* monoclinic palladium platinum carbide Pd$_{2}$PtC$_{2}$ (C2): PET-OMat-S (machine-learned potential) wavenumber of the lowest-lying optical phonon at the Brillouin zone centre (negative if imaginary) 59.60 cm-1
* Ti2SnPtS8 (P2/m), +1% biaxial strain in the (001) plane: r²SCAN+D3(BJ) longest Sn–neighbour distance in the first coordination sphere 2.576 Å, out-of-plane strain ε$_{⊥}$ for the (001) orientation -0.922 %
* cubic lithium ytterbium rhodium antimonide LiYbRhSb (F$\bar{4}$3m): r²SCAN+rVV10 (remark: 4f moments left out) net spin moment 0.00 μB per atom
* trigonal Al$_{2}$Ga$_{2}$N$_{3}$As (P3m1), -1.2% [0001] uniaxial strain: LAK electronic DOS in a window of about ±0.2 eV centered on the Fermi energy 0.077 states/eV per atom
* cubic lanthanum copper antimonide La$_{3}$Cu$_{3}$Sb$_{4}$ (I$\bar{4}$3d), (110)-plane biaxial strain: -1.5%: hybrid DFT (HSE06) calculated E$_{g}$ 0.50 eV
* Fe2Au6Li (C2/m): DFT (r2SCAN) electronic DOS in a window of about ±0.2 eV centered on the Fermi energy 0.530 states/eV per atom, DOS spin polarization near E$_{F}$ -54.55 %, highest spin moment of any atom 3.461 μB
* cubic lithium scandium rhodium antimonide LiScRhSb (F$\bar{4}$3m): AM05 m$_{e}$* 0.50 m0
* pyrite-type PdSe$_{2}$: optPBE-vdW K$_{0}$ 81 GPa